Formula; Space group; System; Method; Remark; Result
4H-SiC; P63mc; Ir on Si's site, on the hexagonal site of Si, net spin 1 μB at charge 0 and 2 μB at charge -1; DD-r²SCAN; -; "mass-weighted lattice relaxation ΔQ between the 0 and -1 charge states 0.64 amu^½ Å; largest atomic displacement between the 0 and -1 charge states 0.08 angstrom"
tetragonal Al₃Zr (zirconium trialuminide); I4/mmm, No. 139; fluorine displaced off-center from the aluminum lattice site, 4e sublattice of Al, Strukturbericht D0_23; r2SCAN; not checked against measurements; "defect formation energy relative to the lowest-energy F site at the Al-rich limit where a native defect becomes spontaneous 2.41 eV; defect formation energy relative to the lowest-energy F site at the Zr-rich limit where a native defect becomes spontaneous 0.17 eV; E_f − E_f,min for F sites at mid-range chemical potentials 0.64 eV"
cubic Pt (platinum); Fm-3m, No. 225; self-supporting film (orientation (100), thickness 0.39 nm), 2 atomic layers thick, [001] transport direction, T = 300 K; r²SCAN on rescaled PBEsol geometries; not checked against measurements; "ballistic-limit G/W (chemical potential shift Δμ = -0.2 eV) 5.83 G₀/nm; ballistic-limit G/W (chemical potential shift Δμ = -0.1 eV) 6.61 G₀/nm; ballistic-limit G/W (chemical potential shift Δμ = +0.1 eV) 8.94 G₀/nm; ballistic-limit G/W (chemical potential shift Δμ = +0.2 eV) 8.77 G₀/nm"
amorphous HfO₂ bearing 6.7 OH groups per square nanometer; -; "C atom (in C4H10Al; bonded to 2 H, C and Al; one of 2 alike) of the adsorbed product of the step O-H* + AlEt3 → O-AlEt2* + C2H6, adsorption density 0.84 nm⁻²"; r²SCAN on r²SCAN+rVV10 geometries; "one small patch, and a learned potential made the glass; the product may have lower forms"; "initial-state Bader charge of C (no core hole) -0.64 e; Bader charge of C with the core hole (hole charge included) -1.28 e; adsorbate Bader electron gain in the core-hole state (overstates charge transfer) 0.08; highest minus lowest initial-state C 1s core-level shift (CLS) among like atoms 0.32 eV"
cyclic CH₂CH₂CH₂CH₂CH₂CH₂ adsorbed on the Ru(10-15) surface; -; -; rev-vdW-DF2; this method missed its lab check; "adsorption energy (negative values indicate binding) -0.83 eV; E_f (vs. CH₄(g), H₂(g)) 2.99 eV"
SiBrCH₃(ads) → CH₃(ads) + SiBr(ads) on Mo(110); -; -; rev-vdW-DF2; a reactant or product has no intact minimum; "r(C···Si) of the scissile bond in the transition structure 2.21 angstrom; imaginary frequency of the transition state (magnitude, rigid slab) 281 cm⁻¹; Bader charge on the adsorbate in the transition state (net) -0.53 e"
polar o-HfO₂ with 9.38% of the cations replaced by Be and 4.69% of the O sites left vacant as compensation; -; σ = 0, Hf₂₉Be₃O₆₁ SQS (one configuration), homogeneous P reversal through Pbcm, O anions traversing the metal planes; r²SCAN+rVV10; "not checked against measurements; the polar phase is strongly distorted; a more distorted form of the stress-free polar phase is lower; includes an atom's hop to another site"; "ferroelectric switching barrier 132.9 meV per formula unit; energy of the switched state relative to the initial state, with the dopant sites unchanged 21.1 meV per formula unit; spontaneous polarization Ps (half the switched charge along c) 74.4 μC/cm2"
CCN(ads) → C2(ads) + N(ads) on Al-terminated RuAl(100); -; -; harmonic transition-state theory on optB88-vdW//rev-vdW-DF2; "the same calculation in rev-vdW-DF2 missed its lab check on barriers; a much lower path may exist"; "log10 of the rate constant of the forward reaction in s⁻¹ at 200 °C -11.9; log10 of the rate constant of the forward reaction in s⁻¹ at 300 °C -7.6; log10 of the rate constant of the forward reaction in s⁻¹ at 400 °C -4.5; log10 of the site-normalized backward rate constant in s⁻¹ at unit coverages, 300 °C -5.0"
α-quartz SiO2; P3221; Ga on Si's site next to interstitial H, net spin 0 μB at charge 0 and 1 μB at charge -1; HSE06; "it has rearranged away from the named sites; one charge is never the lowest (negative U)"; "(1-/0) level relative to the valence band maximum 7.31 eV; (1-/0) level's depth below the conduction band minimum 0.51 eV"
isolated Ag atom adsorbed on the bare Ta termination of θ-TaN(0001); -; -; RPBE; the same calculation in r2SCAN+rVV10 missed its lab check on barriers; surface migration energy by the hopping mechanism, easiest direction 0.115 eV
Si (elemental silicon); -; Te(Si)–V(Si) pair, spin magnetic moments of 1 and 2 μB in charge states +1 and 0, respectively; HSE06 + one-dimensional multiphonon theory; "the spin is unsure; the carrier changes its orbital on the way; from an extrapolated curve; such values missed their lab check badly, and real capture can be far faster"; "direct multiphonon-emission cross section for valence-band hole capture at 300 K, q = 0 9.6e-16 cm²; direct multiphonon-emission cross section for valence-band hole capture at 150 K, q = 0 1.2e-16 cm²; direct multiphonon-emission cross section for valence-band hole capture at 450 K, q = 0 2.3e-15 cm²; hole trapping coefficient at 300 K via direct multiphonon emission, trap charge state 0 prior to capture 1.5e-08 cm³/s; activation energy of the hole capture cross section near 300 K for charge state 0 0.07 eV"
reaction cyclo[CH(SiCl3)CHCHCHCH]* → cyclo[CH(SiCl2)CHCHCHCH]* + Cl* on C54-TiSi2(111); -; -; non-spin-polarized r²SCAN+rVV10//rev-vdW-DF2; "the same calculation in rev-vdW-DF2 missed its lab check; these minima needn't be the lowest"; "forward barrier height from the neighboring reactant-side minimum to the saddle point 0.998 eV; reverse barrier from the local minimum just after the transition state 1.074 eV"